Calculations on FeCoPt2 (space group I4/mmm) with r²SCAN yield a mean Bader basin volume V_Bader of Fe of 9.7 Å³, a mean Bader basin volume V_Bader of Co of 10.3 Å³ and a mean Bader basin volume V_Bader of Pt of 17.3 Å³.

With r²SCAN, we obtain for SnF4 (space group I41/amd) a mean Bader basin volume V_Bader of Sn of 8.8 Å³ and a mean Bader basin volume V_Bader of F of 12.5 Å³.

With r²SCAN, we obtain for La2MnC4 (space group Ibam) a mean Bader basin volume V_Bader of La of 21.0 Å³, a mean Bader basin volume V_Bader of Mn of 12.6 Å³ and a mean Bader basin volume V_Bader of C of 13.9 Å³.

Calculations on CaLa3Fe (space group Pm-3m) with r²SCAN yield a mean Bader basin volume V_Bader of Ca of 28.1 Å³, a mean Bader basin volume V_Bader of La of 38.8 Å³ and a mean Bader basin volume V_Bader of Fe of 29.1 Å³.

Calculations on La4MgPd (space group F-43m) with r²SCAN yield a mean Bader basin volume V_Bader of La of 32.3 Å³, a mean Bader basin volume V_Bader of Mg of 30.9 Å³ and a mean Bader basin volume V_Bader of Pd of 31.8 Å³.

Calculations on CaRhAsO6 (space group P-31c) with r²SCAN yield a mean Bader basin volume V_Bader of Ca of 12.2 Å³, a mean Bader basin volume V_Bader of Rh of 10.4 Å³, a mean Bader basin volume V_Bader of As of 5.9 Å³ and a mean Bader basin volume V_Bader of O of 13.4 Å³.

Calculations on Ba3AuIn2 (space group C2/c) with r²SCAN yield a mean Bader basin volume V_Bader of Ba of 34.1 Å³, a mean Bader basin volume V_Bader of Au of 41.3 Å³ and a mean Bader basin volume V_Bader of In of 44.7 Å³.

With r²SCAN, we obtain for BaMnPtO6 (space group P312) a mean Bader basin volume V_Bader of Ba of 25.5 Å³, a mean Bader basin volume V_Bader of Mn of 6.5 Å³, a mean Bader basin volume V_Bader of Pt of 11.7 Å³ and a mean Bader basin volume V_Bader of O of 14.3 Å³.

Calculations on antiperovskite Ca3BiN (space group Pm-3m) with r²SCAN yield a mean Bader basin volume V_Bader of Ca of 14.3 Å³, a mean Bader basin volume V_Bader of Bi of 53.1 Å³ and a mean Bader basin volume V_Bader of N of 20.5 Å³.

Calculations on CoPt12Cu3 (space group P4/mmm) with r²SCAN yield a mean Bader basin volume V_Bader of Co of 9.6 Å³, a mean Bader basin volume V_Bader of Pt of 16.0 Å³ and a mean Bader basin volume V_Bader of Cu of 9.9 Å³.

Calculations on MnCu14Au (space group Amm2) with r²SCAN yield a mean Bader basin volume V_Bader of Mn of 10.8 Å³, a mean Bader basin volume V_Bader of Cu of 11.8 Å³ and a mean Bader basin volume V_Bader of Au of 17.9 Å³.

Calculations on AgTlAt2 (space group I4/mcm) with r²SCAN+rVV10 yield a mean Bader basin volume V_Bader of Ag of 23.9 Å³, a mean Bader basin volume V_Bader of Tl of 30.7 Å³ and a mean Bader basin volume V_Bader of At of 42.6 Å³.

With r²SCAN, we obtain for Pd2Ag3Au (space group Cmmm) a mean Bader basin volume V_Bader of Pd of 16.6 Å³, a mean Bader basin volume V_Bader of Ag of 15.6 Å³ and a mean Bader basin volume V_Bader of Au of 18.7 Å³.

Calculations on C5H4ClNO (space group Fdd2) with r²SCAN+rVV10 yield a mean Bader basin volume V_Bader of C of 9.6 Å³, a mean Bader basin volume V_Bader of H of 5.2 Å³, a mean Bader basin volume V_Bader of O of 17.8 Å³, a mean Bader basin volume V_Bader of N of 14.6 Å³ and a mean Bader basin volume V_Bader of Cl of 28.9 Å³.

Calculations on SrAg2Al (space group Pnma) with r²SCAN yield a mean Bader basin volume V_Bader of Sr of 19.8 Å³, a mean Bader basin volume V_Bader of Ag of 27.9 Å³ and a mean Bader basin volume V_Bader of Al of 16.2 Å³.

Calculations on Pb3P2S8 (space group P213) with r²SCAN+rVV10 yield a mean Bader basin volume V_Bader of Pb of 25.2 Å³, a mean Bader basin volume V_Bader of P of 10.1 Å³ and a mean Bader basin volume V_Bader of S of 28.0 Å³.

Calculations on BaMg2Sn2 (space group P4/nmm) with r²SCAN yield a mean Bader basin volume V_Bader of Ba of 30.1 Å³, a mean Bader basin volume V_Bader of Mg of 8.5 Å³ and a mean Bader basin volume V_Bader of Sn of 49.6 Å³.

Calculations on YCo2Ge2 (space group I4/mmm) with r²SCAN yield a mean Bader basin volume V_Bader of Y of 15.0 Å³, a mean Bader basin volume V_Bader of Co of 13.8 Å³ and a mean Bader basin volume V_Bader of Ge of 18.1 Å³.

Calculations on Sc3Au2Ga3 (space group Cmcm) with r²SCAN yield a mean Bader basin volume V_Bader of Sc of 12.0 Å³, a mean Bader basin volume V_Bader of Au of 26.9 Å³ and a mean Bader basin volume V_Bader of Ga of 20.2 Å³.

Calculations on Ca2SnSe4 (space group Pnma) with r²SCAN+rVV10 yield a mean Bader basin volume V_Bader of Ca of 14.2 Å³, a mean Bader basin volume V_Bader of Sn of 21.3 Å³ and a mean Bader basin volume V_Bader of Se of 40.0 Å³.

With r²SCAN+rVV10, we obtain for TiVSe4 (space group P2/m) a mean Bader basin volume V_Bader of Ti of 9.4 Å³, a mean Bader basin volume V_Bader of V of 9.9 Å³ and a mean Bader basin volume V_Bader of Se of 26.9 Å³.

Calculations on Hf2AuC (space group Cmcm) with r²SCAN yield a mean Bader basin volume V_Bader of Hf of 13.3 Å³, a mean Bader basin volume V_Bader of Au of 23.7 Å³ and a mean Bader basin volume V_Bader of C of 13.9 Å³.

With r²SCAN, we obtain for MgFeRh (space group P4/nmm) a mean Bader basin volume V_Bader of Mg of 7.5 Å³, a mean Bader basin volume V_Bader of Fe of 11.4 Å³ and a mean Bader basin volume V_Bader of Rh of 26.2 Å³.

Calculations on Rb3Co2Cl8 (space group R-3m) with r²SCAN+U+rVV10 yield a mean Bader basin volume V_Bader of Rb of 28.3 Å³, a mean Bader basin volume V_Bader of Co of 11.8 Å³ and a mean Bader basin volume V_Bader of Cl of 33.6 Å³.